First-principles data

- Sc-substituted m-phase Hf0.5Zr0.5O2 (P21/c) with a Sc cation fraction of 6.25% and a compensating O-vacancy fraction of 1.56%, clamped to the polar phase's (001) plane at +1% biaxial strain, in its own lowest orientation, one quasi-random Hf15Zr15Sc2O63 cell: r2SCAN+rVV10 mean Bader charge on Sc atoms 2.12 e, mean Bader charge on Hf atoms 2.72 e, mean Bader charge on Zr atoms 2.68 e, mean Bader charge on O atoms -1.35 e